- LiInGa2 (#123): r²SCAN bulk modulus K 49 GPa
- Zn3Se2S (#9): r²SCAN net magnetic moment μ 0.00 μ_B/atom
- Na2CdBr4 (Pbam): r2SCAN+rVV10 modulus of rigidity 11 GPa, Young's modulus of elasticity 28 GPa
- NiIr2O6 (#136): r²SCAN density 9.70 g cm⁻³, ΔE vs. competing phases -29 meV per atom, cohesive energy 4.96 eV per atom, total DOS at the Fermi energy 0.49 per eV per atom